Formula & Symmetry & Method & Result \\
\hline
Cu2ZnO4 & R3m & r²SCAN & mean Bader basin volume (Cu) 8.3 Å³; mean Bader basin volume (Zn) 9.2 Å³; mean Bader basin volume (O) 11.3 Å³ \\
Sr2Ag2USe5 & C2/m & r2SCAN+rVV10 & mean Bader basin volume (Ag) 21.4 Å³; mean Bader basin volume (Sr) 19.6 Å³; mean Bader basin volume (U) 20.7 Å³; mean Bader basin volume (Se) 31.9 Å³ \\
LaCuSnS3 & Pnma & r²SCAN & mean Bader basin volume (La) 20.7 Å³; mean Bader basin volume (Cu) 13.2 Å³; mean Bader basin volume (Sn) 22.6 Å³; mean Bader basin volume (S) 25.5 Å³ \\
LaIr2Ga5 & Immm & r²SCAN & mean Bader basin volume (La) 22.6 Å³; mean Bader basin volume (Ir) 23.5 Å³; mean Bader basin volume (Ga) 15.7 Å³ \\
Sc2Ru5GaSi2 & P4/mbm & r²SCAN & mean Bader basin volume (Sc) 10.3 Å³; mean Bader basin volume (Ru) 19.0 Å³; mean Bader basin volume (Ga) 12.7 Å³; mean Bader basin volume (Si) 9.8 Å³ \\
FeIr3Al4 & P4/mmm & r²SCAN & mean Bader basin volume (Fe) 17.6 Å³; mean Bader basin volume (Ir) 22.6 Å³; mean Bader basin volume (Al) 4.4 Å³ \\
Mg11Pd4Au9 & Cmmm & r²SCAN & mean Bader basin volume (Mg) 5.7 Å³; mean Bader basin volume (Pd) 23.6 Å³; mean Bader basin volume (Au) 28.2 Å³ \\
Mg2Al3MoS8 & R-3m & r²SCAN & mean Bader basin volume (Mg) 6.4 Å³; mean Bader basin volume (Al) 4.8 Å³; mean Bader basin volume (Mo) 14.5 Å³; mean Bader basin volume (S) 28.5 Å³ \\
Sc3RuAl3Ge2 & P-62m & r²SCAN & mean Bader basin volume (Sc) 11.5 Å³; mean Bader basin volume (Ru) 34.8 Å³; mean Bader basin volume (Al) 9.5 Å³; mean Bader basin volume (Ge) 29.5 Å³ \\
ScNi2In & Pmma & r²SCAN & mean Bader basin volume (Sc) 11.8 Å³; mean Bader basin volume (Ni) 13.9 Å³; mean Bader basin volume (In) 24.9 Å³ \\
Ba2Zn2In & C2/m & r²SCAN & mean Bader basin volume (Ba) 32.4 Å³; mean Bader basin volume (Zn) 30.2 Å³; mean Bader basin volume (In) 33.6 Å³ \\
MnRu2 & Cmcm & r²SCAN & mean Bader basin volume (Mn) 10.7 Å³; mean Bader basin volume (Ru) 14.8 Å³ \\
orthorhombic sodium perchlorate & Cmcm & r²SCAN & mean Bader basin volume (Na) 8.6 Å³; mean Bader basin volume (Cl) 5.2 Å³; mean Bader basin volume (O) 16.3 Å³ \\
NpPo & R-3m & r2SCAN+rVV10 & mean Bader basin volume (Np) 25.8 Å³; mean Bader basin volume (Po) 41.1 Å³ \\
Mg2Pd2Al & C2/c & r²SCAN & mean Bader basin volume (Mg) 6.6 Å³; mean Bader basin volume (Pd) 30.8 Å³; mean Bader basin volume (Al) 12.4 Å³ \\
ordered Cs0.75Na0.25Sn & Cmcm & r²SCAN & mean Bader basin volume (Cs) 44.7 Å³; mean Bader basin volume (Na) 11.5 Å³; mean Bader basin volume (Sn) 51.1 Å³ \\
C2H8Ag2ClN5O3S2 & P-1 & r2SCAN+rVV10 & mean Bader basin volume (Cl) 28.4 Å³ \\
CH10BN3 & I4_1/amd & r2SCAN+rVV10 & mean Bader basin volume (C) 4.0 Å³; mean Bader basin volume (H) 6.4 Å³; mean Bader basin volume (B) 3.9 Å³; mean Bader basin volume (N) 16.3 Å³ \\
La6SbAs5 & C2/m & r2SCAN+rVV10 & mean Bader basin volume (La) 23.3 Å³; mean Bader basin volume (Sb) 42.0 Å³; mean Bader basin volume (As) 36.4 Å³ \\
PdV2Te6 & C2/m & r2SCAN+rVV10 & mean Bader basin volume (Pd) 18.1 Å³; mean Bader basin volume (V) 11.4 Å³; mean Bader basin volume (Te) 32.1 Å³ \\
CoInNbS3 & P2_1/m & r²SCAN & mean Bader basin volume (Co) 11.3 Å³; mean Bader basin volume (In) 27.1 Å³; mean Bader basin volume (Nb) 12.4 Å³; mean Bader basin volume (S) 23.9 Å³ \\
KNH2SO3 (potassium sulfamate) & Pbcm & r²SCAN & mean Bader basin volume (K) 19.9 Å³; mean Bader basin volume (N) 15.8 Å³; mean Bader basin volume (H) 3.2 Å³; mean Bader basin volume (S) 4.0 Å³; mean Bader basin volume (O) 18.1 Å³ \\
La2GeRuO8 & C2 & r²SCAN & mean Bader basin volume (La) 17.8 Å³; mean Bader basin volume (Ge) 7.5 Å³; mean Bader basin volume (Ru) 10.1 Å³; mean Bader basin volume (O) 13.4 Å³ \\
Cs2CuMgCl5 & Cmc2_1 & r2SCAN+rVV10 & mean Bader basin volume (Cs) 35.8 Å³; mean Bader basin volume (Cu) 15.9 Å³; mean Bader basin volume (Mg) 5.8 Å³; mean Bader basin volume (Cl) 32.2 Å³ \\
ordered Zr2.5Ti0.5Ru2 & P4/mmm & r²SCAN & mean Bader basin volume (Zr) 14.6 Å³; mean Bader basin volume (Ti) 17.7 Å³; mean Bader basin volume (Ru) 22.2 Å³ \\
Hf2Ta3Ru & P6_3/mmc & r²SCAN & mean Bader basin volume (Hf) 15.8 Å³; mean Bader basin volume (Ta) 19.6 Å³; mean Bader basin volume (Ru) 23.1 Å³ \\
Hf2Rh & Fd-3m & r²SCAN & mean Bader basin volume (Hf) 16.6 Å³; mean Bader basin volume (Rh) 25.0 Å³ \\
SrTh2Se5 & P2_1/c & r2SCAN+rVV10 & mean Bader basin volume (Sr) 19.6 Å³; mean Bader basin volume (Th) 21.3 Å³; mean Bader basin volume (Se) 31.0 Å³ \\
W5Ge3 & I4/mcm & r²SCAN & mean Bader basin volume (W) 15.4 Å³; mean Bader basin volume (Ge) 14.6 Å³ \\
Na2FeReO6 & R-3 & r2SCAN+U & mean Bader basin volume (Na) 7.9 Å³; mean Bader basin volume (Fe) 7.4 Å³; mean Bader basin volume (Re) 8.5 Å³; mean Bader basin volume (O) 13.1 Å³ \\
Na5Sm4Si4O16F & I-4 & r²SCAN & mean Bader basin volume (Na) 8.8 Å³; mean Bader basin volume (Sm) 14.6 Å³; mean Bader basin volume (Si) 2.8 Å³; mean Bader basin volume (O) 15.8 Å³; mean Bader basin volume (F) 12.2 Å³ \\
BaAg6Bi2 & P4/mmm & r2SCAN+rVV10 & mean Bader basin volume (Ba) 29.7 Å³; mean Bader basin volume (Ag) 19.6 Å³; mean Bader basin volume (Bi) 34.3 Å³ \\